DFT results

[PET-OMat-S (machine-learned potential)] Ru2Co2Cu3Al7 (P4mm): incompressibility = 149 GPa